First-principles data

- Hf3Fe2Ni (space group I4/mmm), ordered I4/mmm structure with 67% unlike-atom pairs: HSE06 hybrid DFT density of states within about 0.4 eV of the Fermi energy 0.453 states/eV per atom
- Cd4SSe2Te (space group P-4m2), +1% uniaxial strain along [001]: r2SCAN meta-GGA mean atomic volume 29.5 Å³/atom